First-principles data

Crystal; Space group; System; Method; Remark; Result
monoclinic ZrO2; P21/c; C on O's site next to Cl on O's site, charge -2, spin 1/2, on the O site with 4 Zr at a mean 2.21 Å and the O site with 3 Zr at a mean 2.09 Å, about C1 symmetry, nucleus: Zr with 6 O at 2.11 to 2.28 Å and 1 Cl at 2.41 Å, with the most spin; PBEsol on HSE06 geometries; not checked against measurements; quadrupole coupling eQVzz/h of ⁹¹Zr -22.1 MHz
zinc-blende SiC; -; W_Si center, 3C polytype, charge 0, spin 1, about Td symmetry, nucleus: W with 4 C at 2.03 Å, part of the defect and with the most spin; DD-PBE0 on HSE06 geometries; -; net spin on the atom (in its Voronoi cell) 1.376 electrons
monoclinic HfO2; -; (Ca_Hf + N_O) complex, charge +1, spin 1, on the O site with 3 Hf at a mean 2.08 Å, about C1 symmetry, nucleus: N with 1 O at 1.26 Å, 2 Hf at 2.30 to 2.93 Å and 1 Ca at 2.37 Å, part of the defect and with the most spin; DFT-HSE06; -; net p spin on the atom (in its PAW sphere) 0.905 electrons
TaCl5 on an otherwise clean Ti(0001) surface; -; coverage 0.84 per nm², intact; rev-vdW-DF2; "the program warned about an electronic state; at best metastable, as a reacted form is lower in r2SCAN+rVV10"; shortest bond from adsorbate Ta to surface Ti 2.60 Å
α-cristobalite SiO2(101) surface with 4.9 single silanol groups per nm²; -; "band of the O-H stretch of weakly hydrogen-bonded OH bonded to Si (the higher in wavenumber of 2 such; 3 modes per cell) at the reacting site before the step O-H* + SiPh(OMe)3 → O-SiPh(OMe)2* + MeOH, 1.6 nm² cell"; rev-vdW-DF2; -; mean length of the stretching bonds 0.976 Å
HF2⁻ attack on a TaO(OH)2-OTaO(OH)2 cluster representing Ta2O5 with Ta–O bond rupture in aqueous medium; -; 2 further explicit waters, etchant at 1 mol/L, a path on which the metal first binds the new group; LC-ωPBE-D3(BJ)/SMD//B3LYP-D4; "this method missed its lab check; in ωB97M-V/SMD it lies below a neighboring minimum, so is no barrier from that side; includes the metal's uptake of water; the metal may hold too few waters; forms with a further bridge, which can be much lower, were left out"; Gibbs energy of the first transition state relative to the separated reactants (Ta-F forms and H transfer, 25 °C) -40.1 kJ/mol
Ge(100)-(2×1):Cl with one Cl on each dimer atom; -; etch step (*Ge)2(*GeCl)GeCl + Br(g) → (*Ge)2GeBrCl + *GeCl• (Br• breaking the Ge-Ge dimer bond), 1.28 nm² cell; r²SCAN+rVV10; without the halogen atom's spin-orbit coupling; "zero-point correction to the adsorption energy before reaction 0.01 eV; zero-point correction to the reaction energy (from the separated reactants to the product) 0.02 eV"
clean (2 × 1) Si(001) surface; -; band of the bend of GeH bonded to Ge and two Si (2 modes per cell) at the reacting site after the step SiHCl3(g) → SiCl3* + H* (at the two atoms of one dimer (bare Ge and bare Ge)), 2.4 nm² cell; DFT-PBEsol; "not checked against measurements; the product may have lower forms"; infrared intensity (per cell, field normal to the surface) 0.1 km/mol
am-Ga2O3; -; "O atom (bonded to 3 Ga; 3.95 Å from the defect) (the lower in coupling of 2 such) at interstitial H (charge +1; as a hydroxyl; nearest metals Ga at 2.4 Å, Ga at 2.5 Å, Ga at 2.7 Å, Ga at 3.0 Å and Ga at 3.5 Å)"; HSE06 on r²SCAN geometries; "such values missed their lab check; a learned potential made the glass; includes a lasting rearrangement of the glass; the sign means little, as η is near 1"; quadrupole coupling C_Q of ¹⁷O -4.50 MHz
amorphous indium gallium zinc oxide with an atomic ratio of In:Ga:Zn = 1:2:1; -; O atom (neighbours Ga at 1.82 Å (which has 4 O), Ga at 1.94 Å (5 O), In at 2.05 Å (5 O)), defect-free, quenched sample 7, 1 eV broadening, energy scale calibrated to ZnO's measured peak; LAK with a full core hole on r²SCAN geometries; "such values missed their lab check; a learned potential made the glass"; "onset of the O K-edge absorption (where the cross-section reaches 0.25 Mb) 532.34 eV; centroid of the O K-edge absorption (over 528 to 548 eV) 538.84 eV; peak energy of the O K-edge absorption (1st of 3 peaks) 534.9 eV; peak energy of the O K-edge absorption (2nd of 3 peaks) 537.9 eV; peak energy of the O K-edge absorption (3rd of 3 peaks) 542.3 eV"
Σ5 (210)[001] symmetric tilt coincidence-site-lattice boundary in CsCl-type NiAl with W occupying the Al site; -; one solute atom per 0.73 nm²; DFT-r2SCAN; not checked against measurements; segregation energy from a substitutional site in bulk NiAl (negative if bound) (most stable site) -0.93 eV
bare (110) face of InAs; -; "Si atom (in SiH3; bonded to 3 H, and to As of the surface) of the adsorbed product of the step SiH3(NiPr2) → SiH3* + NiPr2*, coverage 0.64 per nm²"; HSE06 ΔSCF on r²SCAN+rVV10 geometries; "not checked against measurements; the product may have lower forms"; core-level Si 2p3/2 binding-energy shift (relative to Si bonded to 3 H and N in gaseous SiH3(NiPr2)) -1.19 eV
amorphous In-Zn-O with In:Zn = 1:5; -; "In atom (bonded to 4 O; 3.25 Å from the defect) at an O vacancy with one H 4.0 Å away (charge -1; as H on metal; the missing O was bonded to 4 Zn; the metals nearest to the vacant site are In at 1.9 Å, Zn at 2.0 Å, Zn at 2.0 Å, Zn at 2.0 Å and In at 3.2 Å)"; LAK on r²SCAN geometries; "such values missed their lab check, which had only other elements; a learned potential made the glass; it may ionize in a larger cell; metals trap two of the electrons, and in HSE06 such forms are almost never as stable as charge +1"; quadrupole coupling C_Q of ¹¹⁵In 162 MHz
OOH on PF3-precovered Rh(111) (3.0 PF3/nm²); -; 1.01 nm² cell; RPBE//rev-vdW-DF2; "the same calculation in rev-vdW-DF2 missed its lab check on clean surfaces; an adsorbed state may be short-lived; a bond is so stretched that an adsorbate may be little more than its pieces; includes a transfer of charge that depends on the cell, and is probably overstated"; change in adsorption energy from the clean surface (positive if weaker) 0.06 eV
indium phosphide InP; #216; Cu on In's site at the In core of the Lomer edge dislocation, Burgers vector 1/2⟨110⟩, line along ⟨110⟩, glide plane (001), core structure: 5/7 ring, one defect per 16.7 Å of line; HSE06 on r²SCAN geometries; "the same calculation in r2SCAN missed its lab check in Si; may be much too strong, as the cell's other dislocations add to the shear; includes the potential of a charged line, which depends on the cell; the crystal between the cell's cores is strongly sheared"; "binding energy to the dislocation (positive if they attract, Fermi level at mid-gap, charge +1 at the core and -2 in the bulk) 1.19 eV; binding energy to the dislocation (positive if they attract, charge +1) 2.41 eV; binding energy to the dislocation (positive if they attract, charge -2) 0.02 eV"
V_O + 2H defect close to the Al2O3/GaN(0001) interface; -; 0.8 Å into the amorphous Al2O3 from interface 1, the Ga face, (0001), of GaN against Al2O3; DFT-HSE06; "one site in one model; the passivant doesn't stay bonded at the defect; this method missed its lab check"; isotropic Ga-69 hyperfine coupling of the atom with the most spin (charge state +3) 1194.2 MHz